Simulation summary

ZnMgO2(100) slab (#51), t_film = 19.1 Å / HSE / average distance from each atom to its closest neighbor 2.103 angstrom / vertical distance between the film's topmost and bottommost nuclei 17.02 angstrom / shortest interatomic distance d_min 2.064 angstrom
Nb2PtSe6 (#12) / r²SCAN+D3(BJ) / density of electronic states g(E) within roughly 0.2 eV on either side of the Fermi level 0.174 states/eV per atom
Y5RuCu4, (110) film, about 7 Å thick / HSE / work function Φ 3.33 eV
Al3Dy, (111) thin film, about 7 Å thick, with lithium in place of the outermost dysprosium / GGA-PBEsol / average distance from each atom to its closest neighbor 2.856 angstrom / out-of-plane distance between the outermost atoms 4.769 angstrom / nearest-neighbor distance between a substituted site and the rest of the film 2.937 angstrom
Ta5Ru (Cmmm), (010) surface, 13.7 Å film / vdW-DF2 / work function Φ 4.92 eV
ScVO3 (R3c) / r²SCAN / magnetic moment 0.40 Bohr magnetons per atom
CaSbO4(110) slab (#2), t_film = 11.4 Å / HSE / EA 3.02 eV
Ag4Cu3 (I4/mmm), (001) surface, 12.6 Å film / SCAN+rVV10 (remark: doubtful: it includes the strain energy of another functional's geometry) / E_surf 1.26 J/m2
Al2SbBi(110) slab (#122), t_film = 8.8 Å / r²SCAN / E_surf 0.55 J/m2
CoCu2Al2 (I4mm), (110) surface, 8.4 Å film / HSE / density of electronic states g(E) within roughly 0.2 eV on either side of the Fermi level 0.237 states/eV per atom / spin polarisation near the Fermi level 6.83 % / largest atomic spin magnetic moment 1.876 Bohr magnetons
SnBa5Ge2 (#69) / GGA-PBEsol / density of electronic states g(E) within roughly 0.4 eV on either side of the Fermi level 0.596 states/eV per atom
Tl2ZnMgCs2F8 (#38) / r²SCAN+D3(BJ) (remark: doubtful: it includes the strain energy of another functional's geometry) / ΔE_mix vs. I4mm CsMgTlF4 and I4mm CsZnTlF4 0.845 meV/atom
MoO3 (P1), neutral O vacancy (site 12 of 12), 32-atom cell, Mo-rich / HSE (remark: doubtful: it includes the strain energy of another functional's geometry) / defect formation enthalpy ΔHf 0.26 eV
Ba3Sc2Bi4 (C2/m), (010) surface, 9.9 Å film / GGA-PBEsol / E_surf 0.68 J/m2
NiNb2(100) slab (#140), t_film = 9.2 Å / HSEsol / density of electronic states g(E) within roughly 0.2 eV on either side of the Fermi level 0.841 states/eV per atom
2H-WSe2, germanium replacing tungsten, substituted fraction x = 1/18 / BEEF-vdW (remark: doubtful: it includes the strain energy of another functional's geometry) / substitution energy E_sub 3.78 eV